Simulation summary

| formula | space group | system | functional | remark | substitution energy E_sub [eV] |
|---|---|---|---|---|---|
| eta-Ti3N2 | R-3m | C incorporated on the N sublattice (C_{N}), 1 in 14 | DFT (r2SCAN) | - | 1.75 |
| tetragonal SrRu2P2 | I4/mmm | Cu incorporated on the Ru sublattice (Cu_{Ru}), 1 in 10 | DFT (r2SCAN) | - | 1.52 |
| MoOCl4 | I4 | F substituting for O, 1 in 4 | r2SCAN+D3(BJ) | - | -0.38 |
| orthorhombic Ta5B2Si | Fmmm | Sn incorporated on the Si sublattice (Sn_{Si}), 1 in 4 | WC | doubtful: it includes the strain energy of another functional's geometry | 2.68 |
| GaS | R-3m | Fe substituting for S, 1 in 26 | DFT-LDA | doubtful: it includes the strain energy of another functional's geometry | 4.67 |
| black elemental phosphorus | - | N at a substitutional site (N_{P}), 1 in 24 | PET-MAD-S 1.6 (machine-learned potential) | doubtful: it includes the strain energy of another functional's geometry | 0.83 |
| triclinic Ti5O9 | P-1 | Mn incorporated on the Ti sublattice (Mn_{Ti}) (site 1 of 6), 1 in 10 | r2SCAN+rVV10 | doubtful: it includes the strain energy of another functional's geometry | 2.25 |
| orthorhombic MnAu2 | Pnma | Mo incorporated on the Mn sublattice (Mo_{Mn}), 1 in 8 | DFT (r2SCAN) | doubtful: it includes the strain energy of another functional's geometry | 1.94 |
| tetragonal ZrRh2Cu | P4/mmm | Zn incorporated on the Cu sublattice (Zn_{Cu}), 1 in 8 | DFT (PBEsol) | - | -0.80 |
| hexagonal HgZnSTe | P6_3mc | Se incorporated on the Te sublattice (Se_{Te}), 1 in 8 | DFT-LDA | doubtful: it includes the strain energy of another functional's geometry | -0.50 |
| tetragonal YRh2Sn | I4/mmm | In incorporated on the Sn sublattice (In_{Sn}), 1 in 8 | optB88-vdW | doubtful: it includes the strain energy of another functional's geometry | 0.11 |
| cubic Mg4As3 | I-43d | Pb incorporated on the Mg sublattice (Pb_{Mg}), 1 in 16 | hybrid DFT (HSE06) | - | 1.31 |